Computed values

RPBE + harmonic transition-state theory on rescaled rev-vdW-DF2 geometries and vibrations run on outward migration of nitrogen at the Ir(211) stepped surface, N overlayer of areal density 5.5 nm⁻² (4 atoms per cell), most weakly held atom rising from its optimal site 2.15 to 4.3 Å beneath the surface to its optimal site no more than 2.15 Å beneath it, remainder left adsorbed (remark: not checked against measurements) finished: lg(k/s⁻¹) at 200 °C = -3.5, lg(k/s⁻¹) at 300 °C = -0.5, lg(k/s⁻¹) at 400 °C = 1.5
harmonic transition-state theory on RPBE//rev-vdW-DF2 run on the reaction CH3CH2I* → CH2CH2I* + H* on Ru(0001) precovered with 1.3 dmpd per nm², 1.59 nm² cell, dmpd: 2,4-dimethylpentadienyl (remark: any barrier to entering the layer is left out; the saddle is mainly another motion than the bond's breaking; may be too fast, as any rise to the separated fragments isn't counted; a reactant or product has no intact minimum; further bonds break past the saddle) finished: log10 of the reactive sticking coefficient at 300 °C, neglecting site blocking by the layer = -3.2